DFT results

Cl_O defect in a-In-Ga-Zn-O with a cation ratio of In:Ga:Zn = 5:1:6, at an O site originally bonded to Ga at 1.87 Å, Zn at 2.02 Å, Zn at 2.10 Å, Zn at 2.14 Å, Fermi level at the conduction band minimum, against ½Cl2 and ½O2 by DD-PBE0 (remark: a learned potential made the glass; not checked against measurements; one site in one model; may include the glass's own relaxation; includes a lasting rearrangement of the glass) => formation energy of the defect in the +1 charge state 0.95 eV